Calculated properties

## Ge (space group Fd$\bar{3}$m, no. 227), ordered alloy with Zn on 1 of 16 Ge sites, Ge$_{15}$Zn (F$\bar{4}$3m), uncharged cell, pure shear stress on (111) along [11$\bar{2}$], other stresses zero
RPBE results
true shear stress τ at γ = 21%: 4.11 GPa
true shear stress τ at γ = 24.5%: 4.37 GPa
true shear stress τ at γ = 28%: 4.47 GPa
true shear stress τ at γ = 31.5%: 4.39 GPa
true shear stress τ at γ = 35%: 4.34 GPa